DFT results

Calculations on the gas-phase reaction PMe2(hmds) → PMe2 + hmds (hmds: bis(trimethylsilyl)amido) with PBE0-D3(BJ) yield a R(P-N_LG) in the reactant, LG = leaving group of 1.724 Å, a total Wiberg-Mayer bond order to the leaving ligand of 0.92, a relaxed force constant of the bond that breaks of 344 N/m, a net charge on the dissociating ligand in the undissociated reactant from Bader analysis of -0.70 e and an electronic dissociation energy to unrelaxed fragments of 359 kJ/mol.